compound; system; method; distance of the lead atom from its nominal lattice position [angstrom]
OZn; substitutional lead on the zinc site, charge-neutral; r²SCAN; 0.08